* CuGaSe2(110)/TiPtSn(110) junction: r2SCAN+rVV10 interfacial work of separation 1.63 J/m^2, shortest film–substrate distance 2.52 Å, interface dipole (ID) 0.41 eV
* V2GaC(0001)/CuGaO2(11-20) junction: r2SCAN+rVV10 shortest film–substrate distance 1.97 Å, interface dipole (ID) 0.89 eV